diffusion of the pair of substitutional Cu and a vacancy on Si sites along the (011) twin boundary in MnP-type NiSi | PBEsol (remark: not checked against measurements) | segregation energy relative to the same defect in bulk NiSi (negative = favourable) -0.34 eV